{"formula": "bare Ru(0001) slab", "case": "F atom (bonded to Ti) of intact adsorbed TiF4, adsorption density 0.99 nm⁻²", "xc": "r2SCAN+rVV10", "F–Ti bond length [Å]": 1.76, "height relative to the topmost heavy atom of the surface before adsorption [Å]": 3.5}
{"formula": "TiN(100) (clean surface)", "case": "F atom (bonded to Ti, and to Ti of the surface; one of 4 alike) of intact adsorbed TiF4, adsorption density 0.86 nm⁻²", "xc": "r2SCAN+rVV10", "F–Ti bond length [Å]": 1.94, "length of the F-Ti bond to the substrate [Å]": 2.11, "height relative to the topmost heavy atom of the surface before adsorption [Å]": 2.0}